Calculated properties

PBEsol+SOC run on PbAgSm (P6₃mc) finished: largest local magnetic moment (spin contribution) = 5.414 Bohr magnetons, largest single-atom μ_orb (magnitude) = 2.056 Bohr magnetons
r2SCAN meta-GGA run on rock-salt ZrN (Fm-3m), (001) surface, 6.8 Å film finished: computed band gap = 0.00 eV; vs experimental value: bulk ZrN (NaCl type, Fm-3m): band gap = 0 eV (a metal, no gap)